With GGA-PBEsol, we obtain for PtCdInZn (P4mm) a calculated density of 11.47 g cm⁻³, a mean nearest-neighbour distance of 2.783 Å, a mean bond length at the Cd site for 10-fold coordination of 2.857 Å and a mean bond length at the In site for 10-fold coordination of 2.865 Å.
With GGA-PBE, we obtain for Pb2SSe (R-3m, No. 166) an atomic volume of 28.5 Å³ per atom.